Calculated properties

Crystal & Case & Method & Remark & Bader charge of the attacked Al [e] & Bader charge of the leaving O [e] & Bader charge of the molecule's attacking H [e] & Bader charge of the transferred H [e] \\
\hline
amorphous Al2O3 & reaction Al-O + H2 → Al-H + H-O of one molecule with one Al-O bond, at one 1.83 Å bond picked for a low transition state and for a low product, with the attacked Al bonded to 5 O, and the leaving O to 3 Al at angles of 118° and 148° to the bond, in the product & r²SCAN+rVV10 & a learned potential made the glass; other bonds change too & 2.47 & -1.52 & -0.70 & 0.61 \\